DFT results

Q: What does PBEsol ΔSCF on r2SCAN+rVV10 geometries give for an I atom (bonded to Si) of intact adsorbed SiI4 on bare NiSi(010), in the setting Pnma, whose b is the shortest axis (coverage 0.89 per nm²) (remark: not checked against measurements; the thin slab distorts; the surface is metastable, as it has a lower form; partly dissociated, with a bond stretched by over 18%; at best metastable, as a reacted form is lower; a charge-transfer final state, so the main line may lie higher)?
A: The ΔBE(I 3d5/2) vs. I bonded to Si in SiI4(g) (adsorbate-free surface work function Φ added) is -2.08 eV.

Task: estimate the r2SCAN+rVV10 result for a gain peak (mostly the antisymmetric deformation of CH3 bonded to C) in the infrared difference spectrum (after less before, reacting groups only, field normal to the surface, 20 cm-1 line width) of the step EtSH → SEt* + H* (EtSH dissociates at a bond to H) on clean Mo(110) (cell covering 1.1 square nanometres) (remark: not checked against measurements; the product may have lower forms).
Answer: IR intensity gained per cell (single-line equivalent at equal height) 3.3 km/mol

Task: estimate the PBEsol on rescaled r2SCAN geometries result for decohesion at a (111) layer of interstitial carbon atoms in iridium in Fm-3m (3.91 C atoms/nm² (1 per 4 primitive surface cells), charge-neutral supercell, cleaved between atomic layers 2.22 Å apart) (remark: not checked against measurements).
Answer: change in relaxed work of separation per C atom (bulk-to-surface segregation energy, negative if embrittling) -1.99 eV, relative change in relaxed work of separation with respect to the pure crystal -23.6 % and relaxed W_sep (total for the two surfaces) 4.07 J m⁻²

Q: What does r2SCAN+rVV10 with HSE06 band edges give for an indium-on-lead substitution in galena (lead monosulfide) (remark: spin-orbit coupling matters here, and is left out; a charge may not be stable; this method missed its lab check)?
A: The (+1/-1) transition level above the valence band is 0.73 eV and the (+1/-1) transition level below the conduction band is 0.07 eV.